Calculated properties

| crystal | space group | case | functional | cutoff frequency for 50% of the phonon heat transport in 100 nm grains [1/cm] | cutoff frequency for 90% of the phonon heat transport in 100 nm grains [1/cm] |
|---|---|---|---|---|---|
| Gd<sub>3</sub>BiO<sub>7</sub> | #63 | T = 300 K | r²SCAN | 61 | 363 |
| Nd<sub>3</sub>AgSiSe<sub>7</sub> | #173 | T = 300 K | r2SCAN+rVV10 | 44 | 92 |
| GaCrV<sub>3</sub>Se<sub>8</sub> | #160 | T = 300 K | r²SCAN | 54 | 96 |
| orthorhombic thulium orthoferrite | - | T = 600 K | r2SCAN+U | 76 | 354 |
| RbHB<sub>2</sub>P<sub>2</sub>O<sub>9</sub> | #14 | T = 300 K | r²SCAN | 165 | 511 |
| MgGaAlSe<sub>4</sub> | #82 | T = 300 K | r2SCAN+rVV10 | 52 | 105 |
| AuScO<sub>2</sub> | #166 | T = 600 K | r²SCAN | 113 | 320 |
| TlErP<sub>2</sub>Se<sub>6</sub> | #4 | T = 600 K | r2SCAN+rVV10 | 22 | 60 |
| TaVO<sub>4</sub> | #14 | T = 300 K | r2SCAN+U | 102 | 261 |
| Ga<sub>4</sub>CO<sub>4</sub> | #36 | T = 300 K | r²SCAN | 86 | 208 |
| Mn<sub>2</sub>AlCr<sub>3</sub>Se<sub>8</sub> | #166 | T = 600 K | r²SCAN | 59 | 128 |
| FeTiF<sub>6</sub> | #2 | T = 300 K | r2SCAN+U | 71 | 482 |
| Bi<sub>4</sub>VTe<sub>7</sub> | #164 | T = 300 K | r2SCAN+rVV10 | 34 | 93 |
| SrLaMo<sub>2</sub>O<sub>8</sub> | #82 | T = 300 K | r2SCAN+U | 62 | 201 |
| KNiAsO<sub>4</sub> | #148 | T = 600 K | r2SCAN+U | 56 | 168 |
| MgAl<sub>2</sub>Te<sub>4</sub> | #82 | T = 600 K | r2SCAN+rVV10 | 40 | 83 |
| NaBaBi | #189 | T = 600 K | r2SCAN+rVV10 | 40 | 63 |
| Ba3Mg2Sb4 | C2/m | at 300 K | r2SCAN+rVV10 | 49 | 87 |
| potassium sulphide | #225 | T = 300 K | r2SCAN+rVV10 | 70 | 131 |
| ZnCoO<sub>3</sub> | #15 | T = 600 K | r2SCAN+U | 68 | 208 |
| Sm<sub>2</sub>Ta<sub>2</sub>O<sub>7</sub>Cl<sub>2</sub> | #12 | T = 300 K | r²SCAN | 83 | 289 |
| β-zirconium nitride chloride | - | T = 300 K | r2SCAN+rVV10 | 110 | 227 |
| SrLa<sub>2</sub>Se<sub>4</sub> | #122 | T = 300 K | r2SCAN+rVV10 | 55 | 137 |
| EuMg<sub>2</sub>Sb<sub>2</sub> | #164 | T = 300 K | r2SCAN+rVV10 | 62 | 99 |